Calculated properties

Calculations on a Si vacancy near the heterointerface of Si₀.₅Ge₀.₅ coherently grown on Si(001) (2.1 Å into the Si0.5Ge0.5 from interface 1, at a site bonded to 2 Ge + 2 Si, Fermi level at the VBM of Si0.5Ge0.5, against Si) with r2SCAN meta-GGA (remark: one site in one model; a nearby site is lower; a lower state of another sort isn't counted; not checked against measurements) yield a formation energy (charge 0) of 3.17 eV.

With optB88-vdW//rev-vdW-DF2, we obtain for SiF on Si-precovered (8.8 nm⁻²), Si-terminated C54-TiSi₂(111) (1.36 nm² cell) (remark: the same calculation in rev-vdW-DF2 missed its lab check on clean surfaces) a formation energy (against HF(g), SiH4(g) and H2(g)) of -0.76 eV.

With r2SCAN+rVV10//rev-vdW-DF2, we obtain for RhF on Rh(111) with 6.0 preadsorbed N atoms per nm² (1.01 nm² cell) (remark: the same calculation in rev-vdW-DF2 missed its lab check on clean surfaces; the layer has a lower arrangement that the search missed; the slab's lower magnetic state isn't used) a formation energy (against Rh(s), HF(g) and H2(g)) of 1.10 eV and a change in adsorption energy from the clean surface (positive if weaker) of 0.08 eV.

With r2SCAN meta-GGA, we obtain for self-trapped holes (a peroxide at charge +2) in amorphous In-Zn oxide (In:Zn = 2:1) (on atoms within a few Å of an O site at the top of the valence band, originally bonded to Zn at 1.89 Å, In at 2.05 Å, Zn at 2.10 Å, In at 2.19 Å, Fermi level at the conduction band minimum, against the perfect film) (remark: a learned potential made the glass; not checked against measurements, and a related check on crystals missed; one site in one model; includes a lasting rearrangement of the glass; the holes would rather be in the valence band) a formation energy (charge +2) of 2.10 eV.

With HISS, we obtain for O_i point defect near the SiO₂-on-Si₃N₄ interface (3.2 Å into the amorphous Si3N4 from interface 1, bonded to 2 Si at charge 0, bonded to 2 Si at charge -2, Fermi level at the VBM of amorphous Si3N4, against O2 molecules) (remark: one site in one model; not checked against measurements) a formation energy (charge 0) of -3.73 eV.

Calculations on O_i in a-In-Ga-Zn-O (In:Ga:Zn = 1:2:1) (at a site where it rests at charge 0 as a peroxide ion, with O bonded to Zn at 2.08 Å, Ga at 2.17 Å, In at 2.22 Å, and O bonded to Ga at 2.12 Å, In at 2.18 Å, Fermi level at the conduction band minimum, against ½O2) with HSE06 hybrid DFT (remark: a learned potential made the glass; not checked against measurements, and a related check on crystals missed; one site in one model) yield a formation energy (charge 0) of 1.17 eV and a formation energy (charge -2) of -1.37 eV.

With RPBE//rev-vdW-DF2, we obtain for NH₂N on the (211) surface of iridium (remark: the same calculation in rev-vdW-DF2 missed its lab check) a formation energy (against NH3(g) and H2(g)) of 1.16 eV.

With RPBE//rev-vdW-DF2, we obtain for the C(CCH₃)CHCHCHCH ring adsorbed on Al/Ni-terminated NiAl(110) (remark: the same calculation in rev-vdW-DF2 missed its lab check) a formation energy (against CH4(g) and H2(g)) of 10.05 eV.

With r2SCAN+rVV10//rev-vdW-DF2, we obtain for CHCHCH(ads) on TiN(100) with N/Ti termination (remark: the same calculation in rev-vdW-DF2 missed its lab check) a formation energy (against CH4(g) and H2(g)) of 4.91 eV.

Calculations on F on O's site in amorphous InGaZnO4 (at an O site originally bonded to Ga at 1.81 Å, Zn at 2.00 Å, In at 2.10 Å, Fermi level at the conduction band minimum, against ½F2 and ½O2) with HSE06 hybrid DFT (remark: a learned potential made the glass; not checked against measurements; one site in one model) yield a formation energy (charge +1) of -0.84 eV.

Calculations on flake-C10 adsorbed on Mo(110) (flake-C10: two fused rings of six bare carbon atoms) with rev-vdW-DF2 (remark: this method missed its lab check) yield a formation energy (against CH4(g) and H2(g)) of 12.59 eV.

Calculations on CH₃C(CH)C(CH₂)CH₂ on the (10-15) surface of ruthenium with rev-vdW-DF2 (remark: this method missed its lab check) yield a formation energy (against CH4(g) and H2(g)) of 3.56 eV.

With rev-vdW-DF2, we obtain for SiCH₂CHCH₂ on the Si-terminated IrSi(011) surface (axes b < a < c) (remark: this method missed its lab check) a formation energy (against CH4(g), SiH4(g) and H2(g)) of 1.13 eV.

Calculations on CHCHCHCHC on the (111) surface of nickel with RPBE//rev-vdW-DF2 (remark: the same calculation in rev-vdW-DF2 missed its lab check) yield a formation energy (against CH4(g) and H2(g)) of 7.05 eV.

With DD-PBE0, we obtain for fluorine substituting for oxygen in amorphous indium gallium oxide with In:Ga = 1:1 (at an O site originally bonded to In at 2.05 Å, In at 2.06 Å, In at 2.09 Å, Fermi level at the conduction band minimum, against ½F2 and ½O2) (remark: a learned potential made the glass; not checked against measurements; one site in one model) a formation energy (charge +1) of -0.38 eV.

Calculations on F_i in a-In-Ga-Zn-O (In:Ga:Zn = 10:1:1) (at a site where it rests at charge -1 as a fluoride ion, with F bonded to In at 2.24 Å, Zn at 2.40 Å, In at 2.51 Å, In at 2.64 Å, Fermi level at the conduction band minimum, against ½F2) with r2SCAN meta-GGA (remark: a learned potential made the glass; not checked against measurements; one site in one model) yield a formation energy (charge -1) of -3.19 eV.